Calculated properties

Formula; Space group; Theory; Result
C1 Cu1 N1 O1; No. 8; r²SCANh; calculated minimum direct band gap 3.777 eV
Ge1 Pt3 Sc1; No. 99; MACE-MPA-0 (machine-learned potential); lowest q = 0 optical phonon frequency ν_opt (minus sign if imaginary) 81.93 cm-1